Ba$_{6}$P$_{2}$I$_{3}$Cl (#12) by r2SCAN+rVV10 -> average Bader charge of Ba 1.27 e, average Bader charge of P -2.00 e, average Bader charge of I -0.90 e, average Bader charge of Cl -0.93 e
C$_{6}$H$_{3}$F$_{3}$ (#15) by r2SCAN+rVV10 shifted to the HSE06 gap -> long-wavelength limit of the optical refractive index n$_{∞}$ 1.68, optical dielectric constant 2.83, index of refraction n for 589 nm light 1.72, optical anisotropy Δn in the long-wavelength limit 0.355, Δn at 589 nm 0.391, Abbe number (ν$_{d}$) 26
TiCrB$_{2}$ (#38) by r2SCAN -> small-sphere absorption in water over the 400–700 nm range 12 μm²/μm³, small-sphere absorption in water over the 700–1350 nm range 3.9 μm²/μm³
Co$_{3}$InSnS$_{2}$ (#166) by r2SCAN -> cobalt 3d occupation number per atom 7.9, occupied Co 3d band center relative to the Fermi level -1.98 eV, indium 5s occupation number per atom 1.3, occupied In 5s band center relative to the Fermi level -5.89 eV, indium 5p occupation number per atom 2.0, tin 5s occupation number per atom 1.5
Li5AlS4 (P21/m) by HSE06 -> computed smallest direct band-gap energy E$_{g}$,dir 4.87 eV, computed band gap including spin-orbit coupling 4.68 eV
Ca3SbP (Cmcm) by r2SCAN+rVV10 shifted to the HSE06 gap -> computed absorption onset relative to the band gap 0.31 eV, threshold energy for direct absorption of 10 per micrometer 2.38 eV, direct optical absorption coefficient α at λ = 589 nm 7.5 per μm, ideal solar cell efficiency for a 0.5 μm thick absorber with direct absorption only 24.9 %
CaIn$_{2}$P$_{2}$ (#166) by r2SCAN+rVV10 -> basal-plane hole effective mass 0.84 m₀, hole effective mass along the c axis 0.090 m₀
YZr$_{2}$Pd$_{9}$ (#123) by r2SCAN -> hyperbolic bandwidth 0.00 eV, absorptive part ε$_{2}$ of the interband dielectric function averaged from 800 to 2500 nm 5.0